r2SCAN meta-GGA predicts that Na2PdAuPb2 [F222, orthorhombic] has a V/N of 23.2 Å³ per atom.